DFT results

## a-InGaZnO$_4$ at a low density of 5.53 g/cm³, Ga atom (neighbours O at 1.80, 1.81, 1.84 and 1.95 Å; nearest metal Zn at 3.06 Å; 2.32 Å from the defect) at interstitial H (charge +1; as a hydroxyl; nearest metals Ga at 2.3 Å, Zn at 2.6 Å, Zn at 2.9 Å, Zn at 3.6 Å and Zn at 3.6 Å)
HSE06 ΔSCF on r²SCAN geometries results
remark: not checked against measurements; a learned potential made the glass; includes a lasting rearrangement of the glass; without the cell's charged background, about 0.2 eV higher per unit of positive charge
Ga 2p BE shift vs. mean Ga BE of the defect-free film: -0.04 eV